Computed values

Within GGA-PBEsol, ZnAu2Al in P4/mmm (on the lattice of MgAu2Al) is found to have a mean density of states in a window of roughly ±0.2 eV centred on E_F of 0.269 states/eV per atom, an average v_F of 11.83 10⁵ m/s, a ħω_p (directional average) of 8.182 eV, a free-carrier plasma energy in the ab plane of 8.110 eV, a c-axis Drude plasma frequency of 8.326 eV and a directionally averaged resistivity–mean free path product of 9.706 10⁻¹⁶ Ω m².
Within HSE, rhombohedral palladium selenide Pd3Se2 in R32 (external pressure of 2.5 GPa) is found to have a volume of 18 Å^3/atom.
monoclinic ordered SrZr0.5Ti0.5O3 in C2/m ((001) in-plane biaxial strain of +1.6%, no out-of-plane cell relaxation) was studied in r2SCAN+D3(BJ)-ATM (remark: without LO-TO splitting), where its highest Γ-point phonon frequency equals 792 1/cm.
Within PET-OMat-S (machine-learned potential), tetragonal Mg-Pt-In compound MgPt2In in I4/mmm is found to have a bulk modulus K of 135 GPa.
Within LDA, monoclinic Sr2SnO2SeS in Cm (biaxial ε_∥ = +1%, (100) plane) is found to have a calculated band-gap energy of 1.8 eV.
tetragonal ordered HgGe0.5Si0.5As2 in I-4 was studied in HSE, where its volume equals 25 Å^3/atom.
Within HSE, rhombohedral scandium zinc oxide Sc2ZnO4 in R3m (external pressure of 12 GPa) is found to have a calculated smallest valence-to-conduction band gap at the same k-point of 4.995 eV.
Within LDA, Ni2GaSi in P63/mmc (on the lattice of Ni2GaAl) is found to have a mean density of states in a window of roughly ±0.2 eV centred on E_F of 0.309 states/eV per atom.
tetragonal lithium barium bismuth phosphide Li2BaBiP in I4mm was studied in GGA-PBEsol, where its bulk modulus K equals 37 GPa.
orthorhombic scandium cobalt iridium boride Sc2Co5IrB4 in Cmmm was studied in GGA-PBEsol, where its mean density of states in a window of roughly ±0.4 eV centred on E_F equals 0.555 states/eV per atom, its G_Hill equals 133.3 GPa, its E_VRH equals 338.7 GPa, its maximum phonon frequency at Γ (simulation cell) equals 756.4 1/cm, its Hill-averaged Poisson ratio equals 0.271 and its longitudinal wave velocity of the polycrystalline aggregate equals 7.179 km/s.
Within HSE06+D3(BJ), ZrSnPtSe6 in Cm is found to have a calculated band-gap energy of 1.1 eV.
Within GGA-PBEsol, MgGe4O9 in C2 is found to have a formation energy per atom of -1.8 eV/atom.